DFT results

## C10H6F6N2O2 (P-1, No. 2)
r²SCAN+D3(BJ) results
theoretical smallest direct gap: 3.270 eV